Simulation summary

compound  case  theory  remark  result
low-density amorphous InGaZnO4 (4.75 g/cm³)  O atom (bonded to 1 In and 2 Ga; 2.65 Å from the defect) at an O vacancy holding one H (charge +1; as H on metal; the missing O was bonded to 2 Ga and 1 Zn; nearest metals Ga at 1.7 Å, Ga at 1.9 Å, Zn at 2.3 Å, Ga at 3.6 Å and In at 3.8 Å)  HSE06 on r2SCAN geometries  such values missed their lab check; a learned potential made the glass  nuclear quadrupole coupling constant C_Q of ¹⁷O 5.12 MHz
wurtzite Al0.75Sc0.25N:Si with 12.5% cation-site substitution and 4.17% of cation sites vacant for charge compensation  fully relaxed, single Al28Sc12Si6N48 SQS  r2SCAN+rVV10  not checked against measurements  a-axis lattice constant 3.223 Å; c-axis lattice parameter 4.915 Å
non-crystalline HfO2 with 6.7 surface OH groups per square nanometer  reaction O-H* + HfCp2Cl2 → O-Hf(C5H5)Cl2* + CpH (HfCp2Cl2 = dichlorobis(cyclopentadienyl)hafnium) at a full inhibitor layer of acetic acid (bound by AcOH + OH* → C2H3O2* + H2O; 6.7 per nm²), less one molecule per cell,, 1.19 nm² surface unit cell  HSE06-D3(BJ)//r2SCAN+rVV10  not checked against measurements; a surface atom is drawn up, over an unknown barrier; from a constrained structure, not a true saddle; one patch of a glass that a learned potential made; the true top may be higher  energy of the transition state with respect to the separated reactants 0.81 eV; reaction barrier from the adsorbed state 1.63 eV; shift of the transition-state energy by the inhibitor, inhibited less uninhibited surface, each at its best site 1.64 eV
gas-phase dissociative ionization e⁻ + Nb(NtBu)Cl3 → Nb(NtBu)Cl2 + Cl⁺ + 2 e⁻  -  ωB97M-V//ωB97X-D3(BJ)  not checked against measurements  thermochemical reaction threshold ΔE(0 K) 17.50 eV